According to DFT (r2SCAN), an O vacancy with added F near the interface of SiO2 on the polar faces of 4H-SiC (a-SiO₂, 0.9 Å from interface 1 with the Si-terminated (0001) face of 4H-SiC) (remark: one site in one model; the passivant doesn't stay bonded at the defect; not checked against measurements) has a binding energy (positive if bound) relative to interstitial F 3.2 Å into the amorphous SiO2 (Fermi level at the CBM of 4H-SiC) of 0.71 eV.